First-principles data

| Formula | System | Functional | Remark | Result |
|---|---|---|---|---|
| reaction N2H4* → 2 NH2* on Ru(0001) precovered with 1.9 (MeCp) per nm² | in-plane cell area 1.59 nm² | harmonic transition-state theory on rev-vdW-DF2 | this method missed its lab check on clean surfaces' barriers | log10 k_f(200 °C) in s⁻¹ 9.7; log10 k_f(300 °C) in s⁻¹ 10.1; log10 k_f(400 °C) in s⁻¹ 10.4; log10 of the backward rate constant in site⁻¹ s⁻¹ at 300 °C and unit coverages -6.3 |
| splitting of surface-bound BH into adsorbed boron and hydrogen atoms on Ir(100) | - | harmonic transition-state theory on RPBE//rev-vdW-DF2 | the saddle is mainly another motion than the bond's breaking | log10 k_f(200 °C) in s⁻¹ 10.6; log10 k_f(300 °C) in s⁻¹ 11.1; log10 k_f(400 °C) in s⁻¹ 11.4; log10 of the backward rate constant in site⁻¹ s⁻¹ at 300 °C and unit coverages 7.7 |
| surface reaction C5H5* → cyclo[CCHCHCHCH]* + H* over Rh(100) | - | harmonic transition-state theory on r2SCAN+rVV10//rev-vdW-DF2 | the same calculation in rev-vdW-DF2 missed its lab check on barriers | log10 k_f(200 °C) in s⁻¹ 0.5; log10 k_f(300 °C) in s⁻¹ 2.7; log10 k_f(400 °C) in s⁻¹ 4.2; log10 of the backward rate constant in site⁻¹ s⁻¹ at 300 °C and unit coverages 8.3 |
| H2* + F* → HF* + H* on Mo(321) (10.8 F/nm² precoverage) | in-plane cell area 1.11 nm² | harmonic transition-state theory on optB88-vdW//rev-vdW-DF2 | the same calculation in rev-vdW-DF2 missed its lab check on clean surfaces' barriers | log10 of the site-normalized forward rate constant in s⁻¹ at unit coverages, 200 °C -0.4; log10 of the site-normalized forward rate constant in s⁻¹ at unit coverages, 300 °C 1.4; log10 of the site-normalized forward rate constant in s⁻¹ at unit coverages, 400 °C 2.6; log10 of the backward rate constant in site⁻¹ s⁻¹ at 300 °C and unit coverages 6.8 |
| CHCHCCHCHCC(ads) → CHCHCCHCH(ads) + C2(ads) on NiAl(100) with Al termination | - | harmonic transition-state theory on rev-vdW-DF2 | this method missed its lab check on barriers | log10 k_f(200 °C) in s⁻¹ 1.3; log10 k_f(300 °C) in s⁻¹ 3.5; log10 k_f(400 °C) in s⁻¹ 5.0; log10 of the backward rate constant in site⁻¹ s⁻¹ at 300 °C and unit coverages 0.8 |
| reaction Ru(acac)3* → Ru(CH3C(O)CC(CH3)O)(acac)2* + H* on Al-terminated RuAl(100) precovered with 1.9 CH3CH(CH2)CH3 per nm² | 1.61 nm² cell, acac: acetylacetonate | harmonic transition-state theory on optB88-vdW//rev-vdW-DF2 | the same calculation in rev-vdW-DF2 missed its lab check on clean surfaces' barriers; may be too fast, as any rise to the separated fragments isn't counted | log10 k_f(200 °C) in s⁻¹ -9.6; log10 k_f(300 °C) in s⁻¹ -5.6; log10 k_f(400 °C) in s⁻¹ -2.7 |